Simulation summary

tetragonal (P42/nmc) phase of Hf0.5Zr0.5O2 doped with Zn on 3.12% of cation sites, with 1.56% of the O sites vacant for charge compensation, stress-free, Zr16Hf15ZnO63 SQS supercell, one configuration; PBEsol (remark: the same calculation in r2SCAN+rVV10 missed its lab check; functionals disagree widely); mean static relative permittivity at constant strain: 61.0; smallest principal value of εr^S (static): 20.3; median principal value of the static relative permittivity tensor, constant strain: 77.0; largest principal static dielectric constant at fixed strain: 85.8
perovskite BaZrO3, (110) film at 0% biaxial strain, space group P-1, pseudocubic axes a ≤ b, single domain at 0 K and fixed strain; PBEsol (remark: not checked against measurements; its symmetry isn't settled); avg. static dielectric constant κ: 55.9; out-of-plane static dielectric constant: 53.9; static dielectric constant along a: 55.6; static dielectric tensor component εbb: 52.4; static permittivity parallel to the c axis: 59.7
rutile-phase TiO2, (110) film at -3% biaxial strain, space group Imma, the ideal rutile cell's axes a ≤ b, single domain at 0 K and fixed strain; PBEsol (remark: the same calculation in r2SCAN+rVV10 missed its lab check; functionals give different space groups; undoped rutile TiO2 comes out much too soft); avg. static dielectric constant κ: 75.3; out-of-plane static dielectric constant: 65.1; static dielectric constant along a: 55.3; static dielectric tensor component εbb: 55.3; static permittivity parallel to the c axis: 115
polar orthorhombic (Pca21) ZrO2 with 6.25% Ge on the cation sites, the dopants filling adjacent cation planes in turn, normal to the b axis, Zr30Ge2O64 supercell, cell shape and volume relaxed to zero stress; r2SCAN+rVV10 (remark: linear only in small fields; functionals disagree widely); mean static relative permittivity at constant strain: 28.4; κ along the long axis a (static, fixed strain): 20.8; ε22^S (static): 28.3; polar-axis (c) static dielectric constant, strain-clamped: 36.1
tetragonal (P42/nmc) phase of Hf0.5Zr0.5O2 doped with Ca on 6.25% of cation sites, with 3.12% of the O sites vacant for charge compensation, stress-free, Hf15Zr15Ca2O62 SQS supercell, one configuration; HSE06 (remark: the same calculation in r2SCAN+rVV10 missed its lab check; the tetragonal cell is distorted, and is tetragonal only on average); mean static relative permittivity at constant strain: 34.1; smallest principal value of εr^S (static): 25.2; median principal value of the static relative permittivity tensor, constant strain: 31.5; largest principal static dielectric constant at fixed strain: 45.5
4-formula-unit perovskite SrTiO3 cell containing 1 La and 1 Li in place of Sr atoms, T = 0 K, single domain, strain fixed at the zero-stress geometry, most favorable configuration found, SG Cm, pseudocubic a ≤ b ≤ c; LDA (remark: the same calculation in r2SCAN+rVV10 missed its lab check; the cell is polar, so this may be a frozen ferroelectric's response; omits the quantum motion that keeps real SrTiO3 non-polar); avg. static dielectric constant κ: 55.8; static dielectric constant along a: 75.4; static dielectric tensor component εbb: 52.7; static permittivity parallel to the c axis: 39.2
polar orthorhombic (Pca21) ZrO2 with Ge on 6.25% of the cation sites, stress-free, Zr30Ge2O64 SQS supercell, one configuration; HSE06; mean static relative permittivity at constant strain: 27.1; κ along the long axis a (static, fixed strain): 20.3; ε22^S (static): 30.3; polar-axis (c) static dielectric constant, strain-clamped: 30.8
8-formula-unit perovskite SrTiO3 cell containing 1 Bi and 1 Li in place of Sr atoms, lowest arrangement found, stress-free, space group P4mm, pseudocubic axes a ≤ b ≤ c, single domain at 0 K and fixed strain; PBEsol (remark: the same calculation in r2SCAN+rVV10 missed its lab check; the cell is polar, so this may be a frozen ferroelectric's response; omits the quantum motion that keeps real SrTiO3 non-polar); avg. static dielectric constant κ: 78.7; static dielectric constant along a: 104; static dielectric tensor component εbb: 104; static permittivity parallel to the c axis: 28.6
tetragonal (P42/nmc) HfO2 doped with 3.12 at.% Ti (cation basis), stress-free, Hf31TiO64 SQS supercell, one configuration; PBEsol (remark: the same calculation in r2SCAN+rVV10 missed its lab check; functionals disagree widely); mean static relative permittivity at constant strain: 80.2; smallest principal value of εr^S (static): 18.4; median principal value of the static relative permittivity tensor, constant strain: 108.6; largest principal static dielectric constant at fixed strain: 113.4
monoclinic P21/c ZrO2 with 12.5% cation-site Sm doping and 3.12% of O sites vacant for charge compensation, stress-free, Zr28Sm4O62 SQS supercell, one configuration; HSE06; mean static relative permittivity at constant strain: 19.6; smallest principal value of εr^S (static): 17.0; median principal value of the static relative permittivity tensor, constant strain: 20.1; largest principal static dielectric constant at fixed strain: 21.7
polar orthorhombic (Pca21) HfO2 with Sn on 3.12% of the cation sites and uncompensated vacancies on 3.12% of the O sites, stress-free, one quasi-random Hf31SnO62 cell; r2SCAN (remark: not checked against measurements); mean static relative permittivity at constant strain: 22.3; direction-averaged optical permittivity: 4.99; κ along the long axis a (static, fixed strain): 19.9; ε22^S (static): 23.4; polar-axis (c) static dielectric constant, strain-clamped: 23.6
P42/nmc-phase ZrO2 (tetragonal), in-plane lattice fixed to the polar phase's (101) plane at +1% biaxial strain, most stable orientation of this phase; r2SCAN (remark: the same calculation in r2SCAN+rVV10 missed its lab check); mean static relative permittivity at constant strain: 56.6; clamped out-of-plane static dielectric constant, with the fourfold axis tilted about 45° from the normal: 45.8; smallest principal value of εr^S (static): 17.7; median principal value of the static relative permittivity tensor, constant strain: 74.5; largest principal static dielectric constant at fixed strain: 77.6
anatase TiO2 with 1 Zn for Ti and 2 interstitial H in 8 formula units, lowest arrangement found, stress-free, space group P1, the ideal anatase cell's axes a ≤ b, single domain at 0 K and fixed strain; r2SCAN+rVV10 with PBEsol's Born charges and ε∞ (remark: this method missed its lab check; the cell is polar, so this may be a frozen ferroelectric's response); avg. static dielectric constant κ: 55.2; static dielectric constant along a: 75.1; static dielectric tensor component εbb: 67.2; static permittivity parallel to the c axis: 23.4
polar orthorhombic HfO2 (space group Pca2₁), at its own relaxed lattice constants; r2SCAN+rVV10; mean static relative permittivity at constant strain: 20.9; κ along the long axis a (static, fixed strain): 18.7; ε22^S (static): 22.8; polar-axis (c) static dielectric constant, strain-clamped: 21.3
tetragonal (P42/nmc) ZrO2 with Ga on 6.25% of the cation sites and compensating vacancies on 1.56% of the O sites, clamped to the polar phase's (111) plane at +3% biaxial strain, in its own lowest orientation, one quasi-random Zr30Ga2O63 cell; r2SCAN (remark: the same calculation in r2SCAN+rVV10 missed its lab check; the tetragonal cell is distorted, and is tetragonal only on average); mean static relative permittivity at constant strain: 44.0; clamped out-of-plane static dielectric constant, with the fourfold axis tilted about 55° from the normal: 30.7; smallest principal value of εr^S (static): 19.3; median principal value of the static relative permittivity tensor, constant strain: 36.4; largest principal static dielectric constant at fixed strain: 76.3
monoclinic P21/c Hf0.5Zr0.5O2 with 6.25% cation-site Sc doping and 1.56% of O sites vacant for charge compensation, εxx = εyy = -2% referred to the polar phase's (111) plane, this phase's own lowest-energy orientation, one SQS realization, Hf15Zr15Sc2O63; r2SCAN (remark: not checked against measurements; the monoclinic phase is strongly distorted); mean static relative permittivity at constant strain: 21.6; clamped out-of-plane static permittivity, long axis ≈55° and twofold axis ≈55° from the film normal, normal within its acute angle: 21.4; direction-averaged optical permittivity: 4.67; smallest principal value of εr^S (static): 16.3; median principal value of the static relative permittivity tensor, constant strain: 21.3; largest principal static dielectric constant at fixed strain: 27.2